DFT results

Formula	Space group	System	Theory	Result
CsMg<sub>2</sub>Cu<sub>2</sub>As<sub>3</sub> (cesium magnesium copper arsenide)	Pmmm	-	PBEsol	cell volume per atom 22.6 Å³ per atom
beta-oxygen	-	-	PBEsol+D3	directional harmonic mean hole mass ⟨1/m<sub>h</sub>*⟩⁻¹ 3.354 mₑ; largest local magnetic moment (spin contribution) 1.000 Bohr magnetons
Sr2Ni2SnSi3	Cm	-	optB86b-vdW	DOS within ~0.4 eV of E<sub>F</sub> 0.458 states/eV per atom
Cu<sub>3</sub>AuS<sub>2</sub> (copper gold sulfide)	R32	uniaxial [0001] strain of +3%	r2SCAN	length of lattice vector a 6.890 Å; lattice constant c 8.408 Å; ρ<sub>calc</sub> 6.509 g/cm3; ⟨d<sub>NN</sub>⟩ 2.184 Å; smallest first-neighbour distance of sulfur 2.158 Å; longest S bond length in the first coordination shell 2.315 Å